First-principles data

Q: What does DD-PBE0 on HSE06 geometries give for Al on Si's site next to Au on Si's site in diamond cubic Si [Fd-3m] (charge 0, spin 1, about C3v symmetry, nucleus: Si with 4 Si at 2.35 to 2.36 Å, 5.94 Å from the atom with the most spin, mean of 6 alike) (remark: the ground state is unsure)?
A: The Voronoi atomic spin population ρ is 0.031 electrons.

Task: estimate the r2SCAN on HSE06 geometries result for the (Ta_{Hf}–C_{O}) defect complex in monoclinic hafnia (charge -2, spin 1/2, on the O site with 4 Hf at a mean 2.20 Å, about C1 symmetry, nucleus: Hf with 6 O at 2.08 to 2.30 Å and 1 C at 2.15 Å, 3.9 Å from the atom with the most spin).
Answer: Voronoi atomic spin population ρ 0.037 electrons

Task: estimate the DD-PBE0 on HSE06 geometries result for a Ni_{Ge} center in rutile germania (charge -1, spin 1/2, about D2h symmetry, nucleus: Ni with 6 O at 1.88 to 2.00 Å, part of the defect and with the most spin).
Answer: Voronoi atomic spin population ρ 0.900 electrons

Task: estimate the r2SCAN on HSE06 geometries result for the (Mg_{Si}–Hf_{Si}) defect complex in α-quartz silica [P3_221] (charge -1, spin 1/2, about C1 symmetry, nucleus: Si with 4 O at 1.61 to 1.65 Å, 4.15 Å from the atom with the most spin) (remark: HSE06, which gave the structure, may spread the hole too far).
Answer: Voronoi atomic spin population ρ 0.000 electrons

Q: What does PBEsol on HSE06 geometries give for Ge on Al's site next to Y on Al's site in wurtzite AlN [P63mc] (charge 0, spin 1/2, about C1 symmetry, nucleus: Y with 5 N at 2.16 to 2.93 Å, part of the defect, 2.92 Å from the atom with the most spin) (remark: this charge is never the stable one)?
A: The Voronoi atomic spin population ρ is 0.102 electrons.

Q: What does r2SCAN on HSE06 geometries give for vanadium (V, which isn't a vacancy) on Si's site in 3C-SiC [F-43m] (3C polytype, charge -1, spin 1, about Td symmetry, nucleus: C with 4 Si at 1.87 to 1.89 Å, 4.78 Å from the atom with the most spin, mean of 12 alike)?
A: The Voronoi atomic spin population ρ is 0.001 electrons.

Q: What does DD-PBE0 on HSE06 geometries give for the (Ti_{Hf}–N_{O}) defect complex in HZO [Pc] (polar orthorhombic phase, Hf and Zr in alternate (001) planes, charge 0, spin 1/2, on the O site with 2 Hf and 1 Zr at a mean 2.11 Å, about C1 symmetry, nucleus: Hf with 6 O at 2.03 to 2.27 Å and 1 N at 2.26 Å, 2.26 Å from the atom with the most spin) (remark: this charge is never the stable one)?
A: The Voronoi atomic spin population ρ is -0.006 electrons.

Task: estimate the DD-PBE0 on HSE06 geometries result for a Zn_{Sn} center in rutile tin dioxide (charge -1, spin 1/2, about Cs symmetry, nucleus: Sn with 6 O at 2.06 to 2.07 Å, 4.8 Å from the atom with the most spin, mean of 2 alike).
Answer: Voronoi atomic spin population ρ 0.000 electrons

Task: estimate the PBEsol on HSE06 geometries result for a Re_{Ti} center in antiferrodistortive STO (charge 0, spin 3/2, about C4h symmetry, nucleus: Ti with 6 O at 1.93 to 1.96 Å, 3.92 Å from the atom with the most spin, mean of 6 alike) (remark: some of the distortion may be the host's own).
Answer: Voronoi atomic spin population ρ 0.076 electrons

Q: What does hybrid DFT (HSE06) give for the (Hf_{Zr}–Cl_{O}) defect complex in monoclinic zirconium dioxide (charge 0, spin 1/2, on the O site with 3 Zr at a mean 2.09 Å, about C1 symmetry, nucleus: Zr with 7 O at 2.06 to 2.30 Å, 3.3 Å from the atom with the most spin)?
A: The Voronoi atomic spin population ρ is 0.019 electrons, the l = 0 projected spin population in the atom's PAW sphere is 0.001 electrons and the atomic d spin population ρ_d (PAW sphere) is 0.013 electrons.

Task: estimate the PBEsol on HSE06 geometries result for the (V_{Ge}–C_{Ge}) defect complex in diamond-cubic germanium [Fd-3m] (at the measured lattice, charge -1, spin 1/2, about Cs symmetry, nucleus: Ge with 4 Ge at 2.44 to 2.45 Å, 6.43 Å from the atom with the most spin) (remark: sensitive to the k-mesh).
Answer: Voronoi atomic spin population ρ 0.011 electrons

Task: estimate the hybrid DFT (HSE06) result for a Fe_{Y} center in cubic yttria (charge +1, spin 2, on the Y site with 6 O at a mean 2.28 Å, about Ci symmetry, nucleus: Y with 6 O at 2.22 to 2.39 Å, 3.43 Å from the atom with the most spin, mean of 2 alike).
Answer: Voronoi atomic spin population ρ 0.004 electrons, l = 0 projected spin population in the atom's PAW sphere 0.001 electrons, spin-up minus spin-down p occupation in the atom's PAW sphere 0.003 electrons, atomic d spin population ρ_d (PAW sphere) 0.002 electrons and atomic f spin population ρ_f (PAW sphere) 0.001 electrons

Task: estimate the hybrid DFT (HSE06) result for the (Sr_{La}–Al_{La}) defect complex in hexagonal lanthana [P-3m1] (charge 0, spin 1/2, about C1 symmetry, nucleus: La with 7 O at 2.35 to 2.76 Å, 2.75 Å from the atom with the most spin) (remark: a lower, rearranged state exists).
Answer: Voronoi atomic spin population ρ -0.006 electrons, spin-up minus spin-down p occupation in the atom's PAW sphere -0.001 electrons, atomic d spin population ρ_d (PAW sphere) -0.003 electrons and atomic f spin population ρ_f (PAW sphere) -0.001 electrons

Task: estimate the r2SCAN on HSE06 geometries result for the (Fe_{Ga}–As_{N}) defect complex in wurtzite gallium nitride [P6_3mc] (charge +1, spin 2, about C3v symmetry, nucleus: Ga with 4 N at 1.92 to 1.98 Å, 2.85 Å from the atom with the most spin, mean of 3 alike) (remark: may be spin-contaminated).
Answer: Voronoi atomic spin population ρ 0.003 electrons

Q: What does r2SCAN on HSE06 geometries give for Cd on Ga's site next to Zn on Ga's site in zinc-blende GaP [F-43m] (charge -1, spin 1/2, about Cs symmetry, nucleus: P with 4 Ga at 2.36 to 2.37 Å, 7.55 Å from the atom with the most spin)?
A: The Voronoi atomic spin population ρ is 0.027 electrons.

Task: estimate the DD-PBE0 on HSE06 geometries result for vanadium in an interstitial position in zinc-blende SiGe (an ordered alloy, charge 0, spin 1/2, about C3v symmetry, nucleus: V with 4 Si at 2.42 to 2.53 Å and 6 Ge at 2.78 to 2.85 Å, part of the defect and with the most spin) (remark: the ground state is unsure).
Answer: Voronoi atomic spin population ρ 0.902 electrons

Task: estimate the DD-PBE0 on HSE06 geometries result for Cu on Hf's site in HfSiO4 [I41/amd] (charge -2, spin 1/2, about C2v symmetry, nucleus: Si with 4 O at 1.62 to 1.64 Å, 3.51 Å from the atom with the most spin, mean of 2 alike).
Answer: Voronoi atomic spin population ρ 0.003 electrons